Compound  Symmetry  System  Method  ¹⁷O Fermi contact term [MHz]  ¹⁷O anisotropic hfi parameter (A∥ − a)/2 [MHz]  Nuclear quadrupole coupling constant of ¹⁷O [MHz]  Atomic spin population (Voronoi partitioning) [electrons]
α-quartz silicon dioxide  P3$_2$21  N-Ga pair (N$_{\mathrm{O}}$–Ga$_{\mathrm{Si}}$), charge +1, spin 1/2, about C1 symmetry, nucleus: O with 2 Si at 1.59 to 1.63 Å, 2.72 Å from the atom with the most spin  PBEsol on HSE06 geometries  -5.32  -5.34  -5.01  0.030
monoclinic hafnium dioxide  -  Mn-for-Hf substitution, charge +2, spin 5/2, about C1 symmetry, nucleus: O with 3 Hf at 2.14 to 2.20 Å, 2.92 Å from the atom with the most spin  PBEsol on HSE06 geometries  -5.17  -17.1  -7.78  0.550